## hcp Ru Σ13 (31-40)[0001] symmetric tilt grain boundary containing Cl, one solute per 0.83 nm² of boundary area
RPBE results
remark: the same calculation in r2SCAN missed its lab check
segregation energy from a substitutional site in bulk Ru (negative if bound) (most stable site): -1.82 eV